formula & symmetry & system & functional & remark & defect formation energy [eV] \\
\hline
tetragonal LaRhGa$_{3}$ & I4mm, #107 & neutral La antisite on the Ga site (La$_{\mathrm{Ga}}$) (5-fold site), vs. pure elements, 25 atoms/cell & DFT-PBEsol & - & 1.22 \\
BaNi4Ga6 & P-6m2 & neutral Ni vacancy (8-fold site), 33-atom cell, from the pure elements & DFT-r2SCAN & - & 0.99 \\
trigonal Nb$_{4}$Mo$_{5}$ & P$\bar{3}$m1, #164 & neutral Mo vacancy (V$_{\mathrm{Mo}}$) (next to 8 Nb), in the niobium-rich limit, using a cell of 36 atoms & DFT-HSE06 & doubtful: it includes the strain energy of another functional's geometry & 3.11 \\
orthorhombic ordered W$_{0.625}$Mo$_{0.375}$ & Pmm2, #25 & neutral W antisite on the Mo site (W$_{\mathrm{Mo}}$) (next to 4 Mo and 4 W), in the tungsten-rich limit, using a cell of 32 atoms & DFT-PBEsol & - & -0.02 \\
trigonal RbGaSbH & P3m1, #156 & neutral Rb self-interstitial (Rb$_{\mathrm{i}}$), vs. pure elements, 36 atoms/cell & DFT (LDA) & doubtful: it includes the strain energy of another functional's geometry & 1.25 \\
hexagonal Mg$_{3}$Y$_{3}$Au$_{2}$Ga & P$\bar{6}$2m, #189 & neutral Ga self-interstitial (Ga$_{\mathrm{i}}$), vs. pure elements, 27 atoms/cell & PET-OMAD-S (machine-learned potential) & - & 1.23 \\
WMo3S6Te2 & P-6m2 & neutral Mo vacancy (next to 6 S), 36-atom cell, from the pure elements & rVV10 & - & 5.16 \\
tetragonal BaLa$_{3}$Ag$_{4}$ & P4/mmm, #123 & neutral La antisite on the Ba site (La$_{\mathrm{Ba}}$), vs. pure elements, 32 atoms/cell & BEEF-vdW & doubtful: it includes the strain energy of another functional's geometry & -0.29 \\
tetragonal ScPdAuAg & I$\bar{4}$m2, #119 & neutral Ag vacancy (V$_{\mathrm{Ag}}$), vs. pure elements, 32 atoms/cell & DFT-PBEsol & - & 1.09 \\
monoclinic Ti$_{5}$V$_{3}$C$_{4}$ & Cm, #8 & neutral Ti vacancy (Vac$_{\mathrm{Ti}}$) (site 2 of 5), vs. pure elements, 36 atoms/cell & DFT-HSE06 & doubtful: it includes the strain energy of another functional's geometry & 5.21 \\
Pt4GeSi & P4/mmm & neutral Si vacancy, 24-atom cell, from the pure elements & BEEF-vdW & - & 2.76 \\
tetragonal Zr$_{2}$Ir$_{3}$PtSi$_{4}$ & P$\bar{4}$m2, #115 & neutral Zr vacancy (V$_{\mathrm{Zr}}$), vs. pure elements, 30 atoms/cell & DFT-r2SCAN & - & 3.64 \\
trigonal Zr$_{2}$SnS$_{6}$ & P$\bar{3}$m1, #164 & neutral Sn antisite on the S site (Sn$_{\mathrm{S}}$) (site 2 of 3), vs. pure elements, 36 atoms/cell & r2SCAN+rVV10+SOC & - & 2.20 \\
tetragonal Zr$_{2}$RuGa$_{8}$ & P4/mmm, #123 & neutral Zr vacancy (V$_{\mathrm{Zr}}$), vs. pure elements, 44 atoms/cell & PET-MAD-S 1.6 (machine-learned potential) & - & 2.16 \\
tetragonal CaRhCoP$_{2}$ & I$\bar{4}$m2, #119 & neutral P antisite on the Rh site (P$_{\mathrm{Rh}}$), vs. pure elements, 25 atoms/cell & DFT-HSE06 & doubtful: it includes the strain energy of another functional's geometry & 3.48 \\
tetragonal La$_{2}$Pd$_{3}$Zn$_{4}$Al & P$\bar{4}$m2, #115 & neutral Pd vacancy (V$_{\mathrm{Pd}}$) (5-fold site), vs. pure elements, 30 atoms/cell & DFT-PBEsol & - & 1.67 \\
monoclinic Na$_{2}$YScSe$_{4}$ & P2/m, #10 & neutral Sc vacancy (V$_{\mathrm{Sc}}$), vs. pure elements, 32 atoms/cell & AM05 & doubtful: it includes the strain energy of another functional's geometry & 7.54 \\
trigonal Zr$_{3}$Ta$_{3}$Al$_{2}$C$_{4}$ & P3m1, #156 & neutral C vacancy (V$_{\mathrm{C}}$) (site 4 of 4), vs. pure elements, 36 atoms/cell & DFT-PBEsol & - & 2.49 \\
orthorhombic TaNbNi & Fmmm, #69 & neutral Ni vacancy (V$_{\mathrm{Ni}}$), vs. pure elements, 36 atoms/cell & MACE-MPA-0 (machine-learned potential) & - & 2.37 \\
hexagonal Zr$_{6}$RuSn$_{2}$ & P$\bar{6}$2m, #189 & neutral Zr antisite on the Sn site (Zr$_{\mathrm{Sn}}$), vs. pure elements, 27 atoms/cell & DFT-r2SCAN & - & 1.81 \\
tetragonal Zr$_{2}$AgIn & P4/mmm, #123 & neutral O interstitial defect (O$_{\mathrm{i}}$), vs. pure elements, 32 atoms/cell & DFT-PBEsol & - & -3.52 \\
cubic MgHfFe$_{4}$ & F$\bar{4}$3m, #216 & neutral Hf vacancy (V$_{\mathrm{Hf}}$), vs. pure elements, 24 atoms/cell & DFT-PBEsol & - & 4.52 \\
Sr3OsO6 & P-1 & neutral Sr vacancy (5-fold site), 30-atom cell, from the pure elements & OFR2 & doubtful: it includes the strain energy of another functional's geometry & 4.57 \\
tetragonal Ti$_{3}$Ir$_{4}$In & P4/mmm, #123 & neutral Ti vacancy (V$_{\mathrm{Ti}}$) (site 2 of 3), vs. pure elements, 32 atoms/cell & r2SCAN+SOC & doubtful: it includes the strain energy of another functional's geometry & 2.07 \\
monoclinic In$_{3}$Al$_{2}$AsSb$_{4}$ & C2, #5 & neutral Al self-interstitial (Al$_{\mathrm{i}}$), vs. pure elements, 30 atoms/cell & DFT-r2SCAN & - & 2.68 \\
triclinic ordered Ta$_{0.5}$Nb$_{1.5}$O$_{5}$ & P1, #1 & neutral O vacancy (V$_{\mathrm{O}}$) (site 9 of 10), vs. pure elements, 28 atoms/cell & DFT-PBEsol & doubtful: it relaxed to a cell whose proportions differ from the given one's by over 8% & 5.54 \\
tetragonal KBa$_{2}$BiO & P4/mmm, #123 & neutral K vacancy (V$_{\mathrm{K}}$), vs. pure elements, 40 atoms/cell & DFT-HSE06 & doubtful: it includes the strain energy of another functional's geometry & 1.73 \\
hexagonal SrIr$_{6}$SiAs$_{3}$ & P$\bar{6}$m2, #187 & neutral Ir antisite on the As site (Ir$_{\mathrm{As}}$), vs. pure elements, 33 atoms/cell & PET-OMat-S (machine-learned potential) & - & 1.67 \\
SrPtZn & P4/nmm & neutral Pt vacancy, 24-atom cell, from the pure elements & DFT-r2SCAN & - & 2.46 \\
triclinic Tl$_{2}$SiSe$_{3}$ & P$\bar{1}$, #2 & neutral Se antisite on the Tl site (Se$_{\mathrm{Tl}}$) (8-fold site), vs. pure elements, 36 atoms/cell & DFT (LDA) & doubtful: it includes the strain energy of another functional's geometry & 1.75 \\
tetragonal CuIn$_{5}$S$_{4}$Se$_{4}$ & P$\bar{4}$2m, #111 & neutral S antisite on the Se site (S$_{\mathrm{Se}}$), vs. pure elements, 28 atoms/cell & vdW-DF3-opt1 & - & -0.28 \\
tetragonal In$_{4}$Ga$_{2}$P$_{3}$As$_{3}$ & P$\bar{4}$m2, #115 & neutral In antisite on the As site (In$_{\mathrm{As}}$) (next to 4 Ga), vs. pure elements, 24 atoms/cell & MS1 & doubtful: it includes the strain energy of another functional's geometry & 2.44 \\